| Crystal | Symmetry | Case | Method | Remark | Result |
|---|---|---|---|---|---|
| H-transfer step from adsorbed CHCH2CCCHCHC to the Ir(211) surface, CHCH2CCCHCHC* → CHCHCCCHCHC* + H* | - | - | RPBE//rev-vdW-DF2 | - | forward activation barrier from the adsorbed reactant 0.73 eV |
| bare Cu2O(111) | - | ordered monolayer of the carboxylic acid C13H23F3O2 (R-COOH → RCOO* + H*, R = 12,12,12-trifluorododecyl, H* on a surface anion) | optB88-vdW on rev-vdW-DF2 geometries | this kind of calculation missed its lab check; a non-stoichiometric surface may be more stable; at one density or more, protons moved, so the layer isn't quite the equation's product; at one density or more, includes a rearrangement of the surface | grafting density that minimizes the energy per molecule (candidates 2.15 and 3.23) 3.23 molecules/nm² |
| N2 adsorbed on the Mo(111) surface | - | - | rev-vdW-DF2 | this method missed its lab check on binding energies | G_ads (harmonic), 10 Pa, 200 °C -0.25 eV; G_ads (harmonic), 10 Pa, 300 °C 0.00 eV; G_ads (harmonic), 10 Pa, 400 °C 0.24 eV |
| tetragonal-phase (P4mm) BaTiO3(001) with RuO2-terminated SrRuO3(001) top and bottom contacts shorted together | - | 17 cation planes thick, ending in BaO, cubic perovskite SrRuO3 strained to fit the film, abrupt single-domain model, with Ca in place of all the outermost cations at its top interface, polarized toward the top interface | PBEsol on r²SCAN+rVV10 geometries | not checked against measurements; sensitive to spin; a band edge may be pinned at the Fermi level; sensitive to spin in the reference capacitor | change in the top electron barrier on going from the stoichiometric to the off-stoichiometric interface 0.06 eV |
| monoclinic HfO2 | P21/c | vacancy of Hf, charge +1, spin 1/2, about C1 symmetry, nucleus: Hf with 7 O at 2.01 to 2.36 Å, 2.1 Å from the atom with the most spin | DFT-HSE06 | a lower, rearranged state exists; the state is in doubt; the isotropic part lacks core polarization | ¹⁷⁷Hf principal hyperfine coupling constant (smallest in magnitude) -31.8 MHz; ¹⁷⁷Hf principal hyperfine coupling constant (middle by magnitude) -34.0 MHz; ¹⁷⁷Hf principal hyperfine coupling constant (largest in magnitude) -35.6 MHz |
| gas-phase reaction TeH(NHtBu) → TeH + NHtBu | - | - | a collision-limit estimate on r²SCAN-D4//PBE0-D3(BJ) | not checked against measurements; spin-orbit coupling is treated only roughly | log10 of an upper bound on the high-pressure rate constant in s⁻¹ at 200 °C -1.2; log10 of an upper bound on the high-pressure rate constant in s⁻¹ at 300 °C 2.2; log10 of an upper bound on the high-pressure rate constant in s⁻¹ at 400 °C 4.5 |
| α-cristobalite SiO2(101) with 4.9 single silanols per nm² | - | B atom (in BClH2N; bonded to N and Cl, and to O of the surface) of the adsorbed product of the step O-BCl2* + NH3 → O-BCl(NH2)* + HCl (earlier: BCl3 binds at O-H and loses Cl as HCl), coverage 0.61 per nm² | HSE06 ΔSCF on r²SCAN+rVV10 geometries | its lab check passed, but had no case like this; the product may have lower forms | boron 1s ionisation energy referred to the adsorbate-free surface's vacuum level after calibration against a single measured line 198.42 eV |
| SiHBr3 adsorbed on Si-terminated tetragonal WSi2(112) | - | - | detailed balance with unit sticking on rev-vdW-DF2 | this method missed its lab check on binding energies | log10(k_des/s⁻¹) at 200 °C 12.0; log10(k_des/s⁻¹) at 300 °C 12.8; log10(k_des/s⁻¹) at 400 °C 13.3 |
| gas-phase DEA channel HfCl3(NH2) + e⁻ → HfCl3⁻ + NH2 | - | - | ωB97M-V//ωB97X-D3(BJ) | not checked against measurements | thermochemical threshold at 0 K 3.33 eV |
| the gas-phase ion-pair formation e⁻ + ZnEtI → ZnI⁻ + C2H5⁺ + e⁻ | - | - | ωB97M-V//ωB97X-D3(BJ) | not checked against measurements | thermochemical threshold at 0 K 8.48 eV |
| gas-phase reaction BH2I → BI + H2 | - | - | rev-vdW-DF2//PBE0-D3(BJ) | not checked against measurements | enthalpy of reaction at 298 K 276.5 kJ mol⁻¹ |
| reaction GeFCl3(g) + e⁻ → GeFCl2⁺(g) + Cl⁻(g) + e⁻ | - | - | r²SCAN-D4//ωB97X-D3(BJ) | not checked against measurements | thermochemical threshold at 0 K 9.20 eV |
| gas-phase dissociation SiCl2(SMe2)⁻ (in loosely held pieces) → SiCl2⁻ + Me2S | - | - | ωB97M-V//ωB97X-D3(BJ) | not checked against measurements | D(0 K) 0.33 eV |
| monoclinic InGaZnO4 (IGZO) | P2/m | substitutional selenium on the oxygen site (SeO), Ga and Zn ordered in rows, charge +1, spin 1/2, on the O site with 2 Ga and 2 Zn at a mean 2.03 Å, about Cs symmetry, nucleus: Ga with 3 O at 1.81 to 1.88 Å and 1 Se at 2.33 Å, 2.33 Å from the atom with the most spin, mean of 2 alike | PBEsol on HSE06 geometries | this charge is never the stable one | ∫(ρ↑ − ρ↓) dV over the atom's Voronoi cell -0.002 electrons |
| free-standing (110) film of 10 cation layers cut from zinc blende (F-43m) ZnO | - | indexed on a 4.5 × 4.5 × 4.5 Å cell, bare | one-shot HSE06 on r²SCAN+rVV10 orbitals and geometries | not checked against measurements | surface energy per unit area (mean of both faces) 1.03 J/m²; total energy with respect to the bulk wurtzite structure (space group P63mc) 209.7 meV per cation; energy of the crystal that it was cut from relative to the bulk wurtzite (P63mc) phase 22.6 meV per cation |
| Nb(110) with 3.3×10¹⁴ F/cm² on its terrace | - | etch step *NbF3 + *F → NbF4(g) (the Nb is an adatom, and takes F from the terrace), 1.23 nm² cell | RPBE//r²SCAN+rVV10 | not checked against measurements; a higher saddle may lie on the way; the initial surface has a lower form; the open-shell product is less sure | maximum energy climb along the path through desorption, from any state to a later one 1.75 eV |
| Sc-doped wurtzite AlN with Sc on 16.7% of cation sites | - | (0001) film at 0% biaxial strain, one quasi-random Al40Sc8N48 cell, uniform polarization reversal through the layered hexagonal structure | DFT-PBEsol | not checked against measurements | polarization switching barrier 288.5 meV per formula unit; ΔE(reversed − initial), same dopant site occupancy 0.9 meV per formula unit |
| Ga-doped wurtzite Al0.75Sc0.25N with Ga on 8.33% of cation sites | - | (0001) film at +1% biaxial strain, one quasi-random Al32Sc12Ga4N48 cell | DFT-r2SCAN | the same calculation in r2SCAN+rVV10 missed its lab check | ε_∞,⊥ 4.89; extraordinary component of the high-frequency dielectric tensor, E ∥ c 5.10 |
| cubic Al3Sc (scandium trialuminide) | Pm-3m | suspended (111)-oriented film, 3.07 nm in thickness,, 13 atomic layers, with 3.5 N atoms/nm² adsorbed in an ordered layer on the top face, 300 K, current along [10-1] | PBEsol on rescaled r²SCAN geometries | not checked against measurements | ballistic conductance per unit width 14.1 G₀/nm; ballistic Landauer conductance per cross-sectional area G/A 0.357 ×10¹⁵ S/m²; ballistic conductance per unit area normalised by its bulk value 0.620; relative conductivity σ/σ_bulk (constant-τ approximation, same τ for both) 0.394; ballistic conductance normalised by that of the bare film for the same transport direction 0.937 |
| bare Cu(111) vs. hydroxylated m-ZrO2(-111), σ(μ-OH) = 4.5 nm⁻² | - | initial uptake of HfCl4 after the inhibitor trimethoxy(propyl)silane (100 Pa; a full layer wherever it stays), precursor at 10 Pa | transition-state theory on optB88-vdW//r²SCAN+rVV10 (no better than guessing on published processes) | r2SCAN+rVV10 missed its lab check on sticking probabilities; first steps on ideal surfaces, not a film's selectivity; the limits are for a further step that takes 1 s or no time; this approach missed its lab check on selectivity; uptake on ZrO2 may be too low | lower bound on log10(r_uptake on Cu(111) / r_uptake on ZrO2) at 150 °C 5.5; lower bound on log10(r_uptake on Cu(111) / r_uptake on ZrO2) at 250 °C 2.4; lower bound on log10(r_uptake on Cu(111) / r_uptake on ZrO2) at 350 °C 0.3; upper limit of log10(R_Cu(111)/R_ZrO2) for uptake at 150 °C 13.6; upper limit of log10(R_Cu(111)/R_ZrO2) for uptake at 250 °C 12.0; upper limit of log10(R_Cu(111)/R_ZrO2) for uptake at 350 °C 10.9 |
| gas-phase DI process e⁻ + RuH(PF3) → 2e⁻ + RuH⁺ + PF3 | - | - | ωB97M-V//ωB97X-D3(BJ) | not checked against measurements; a ground state's spin is unsure | thermochemical threshold at 0 K 10.16 eV |
| β-Si3N4(0001) with 6.0 NH2 and 6.0 NH per nm² | - | reaction N-GaMe2* + NH3 → N-GaMe(NH2)* + CH4 (co-reactant's ligand exchange; following N-H* + GaMe3 → N-GaMe2* + CH4; the grafted Ga is bonded to one N and one NH2 of the surface), 1.50 nm² cell | transition-state theory on ωB97M-V//r²SCAN+rVV10 | r2SCAN+rVV10 missed its lab check on barriers | log10 of the rate constant in s⁻¹ from the adsorbed state at 300 °C -0.1; log10 of the rate constant in s⁻¹ from the adsorbed state at 400 °C 2.0 |
| dissociative electron attachment to gas-phase CaH2 yielding CaH⁻ + H | - | - | PBE0-D3(BJ)//ωB97X-D3(BJ) | not checked against measurements | thermochemical threshold at 0 K 1.56 eV |
| C54 TiSi2 | Fddd | Sn on Si's site | DFT-PBEsol | not checked against measurements | relaxation volume 10.0 Å³; formation energy sensitivity to equibiaxial tensile strain in the (001) plane, ∂E_form/∂ε -157 meV/%; ∂E_form/∂ε for [100] uniaxial loading with free lateral relaxation, tensile strain positive -74 meV/% |
| the gas-phase dissociative electron attachment e⁻ + InMe2(nBu) → InMe2 + nBu⁻ | - | - | r²SCAN-D4//ωB97X-D3(BJ) | not checked against measurements | thermochemical threshold at 0 K 2.43 eV |
| scission of Si3H8* into SiH3SiHSiH3* and H* on Si-terminated MnP-type RhSi(011) (cell axes ordered b < a < c) | - | - | r²SCAN+rVV10//rev-vdW-DF2 | not checked against measurements; an adsorbate has partly split | reaction energy at infinite separation of the adsorbed species -1.27 eV |
| Ga in place of one Cu atom 1.0 Å below the Al-terminated θ-CuAl2(001) surface | - | - | r²SCAN+rVV10 on rescaled rev-vdW-DF2 geometries | the same calculation in rev-vdW-DF2 missed its lab check on pure metals | E_form(Ga_Cu) with respect to GaH3(g) − 3/2 H2(g) and solid Cu -0.99 eV; solute segregation energy (zero at the corresponding site 3.5 Å deep, negative where this site is more stable) -0.36 eV |
| amorphous InGaZnO_x (In/Ga/Zn molar ratio 1/3/6) | - | O atom (of a hydroxyl; neighbours Ga at 1.86 Å (which has 4 O), Zn at 1.91 Å (4 O); H at 1.005 Å; 1.0 Å from the defect) at interstitial H (charge +1; as a hydroxyl; nearest metals Zn at 2.4 Å, Ga at 2.5 Å, Zn at 2.6 Å, Zn at 2.8 Å and Zn at 2.9 Å) | r²SCAN with half a core hole | such values missed their lab check; a learned potential made the glass | chemical shift of the O K absorption edge onset vs. the same atom with the defect absent 2.15 eV; O K-edge XAS centroid shift vs. the same atom in the defect-free structure 1.52 eV |
| polar orthorhombic (Pca21) Hf0.5Zr0.5O2 with Dy on 12.5% of the cation sites and compensating vacancies on 3.12% of the O sites | - | stress-free, one quasi-random Hf14Zr14Dy4O62 cell, single domain, axis 1 the long one and 3 along the polarization as counted from fluorite | DFT-r2SCAN | not checked against measurements | piezoelectric stress constant e31 -0.28 C/m2; piezoelectric stress constant e32 -1.10 C/m2; piezoelectric stress constant e15 0.16 C/m2; piezoelectric stress constant e24 0.71 C/m2 |
| clean (0001) facet of Ru | - | reaction C2H5S* → C2H5* + S* at a full inhibitor layer of ethanethiol (bound by EtSH → C2H5S* + ½ H2; 6.3 per nm²), 1.57 nm² cell | RPBE//r²SCAN+rVV10 | r2SCAN+rVV10 missed its lab check on layers' densities and losses; its electronic state is in doubt | activation energy (E_act) 0.95 eV |
| defect complex V_O + 2 H near the heterointerface of an amorphous HfO2 film on amorphous InGaZn4O7 | - | 0.2 Å into the amorphous HfO2 from interface 1 | DFT-r2SCAN | one site in one model; the defect moves or rebonds away from this site; a lower structure may be missing; the passivant doesn't stay bonded at the defect; not checked against measurements | total energy gain from adding 2 free H atoms, with the Fermi level at the top of the valence band of amorphous InGaZn4O7 8.63 eV; energy required to remove 2 H as free atoms, with E_F at the mid-gap of amorphous InGaZn4O7 7.31 eV; energy required to remove 2 H as free atoms, with E_F at the CBM of amorphous InGaZn4O7 5.99 eV |
| H-transfer step from adsorbed BHOH to the W(110) surface, BHOH* → BOH* + H* | - | - | harmonic transition-state theory on rev-vdW-DF2 | this method missed its lab check on barriers | log10 of the forward rate constant in s⁻¹ at 200 °C 12.1; log10 of the forward rate constant in s⁻¹ at 300 °C 12.3; log10 of the forward rate constant in s⁻¹ at 400 °C 12.5; log10 of the site-normalized backward rate constant in s⁻¹ at unit coverages, 300 °C 9.7 |